We ran HSE06 on Si4Ta3Ti3 in No. 38 and found that its density of states within about 0.2 eV of the Fermi energy is 0.245 states/eV per atom.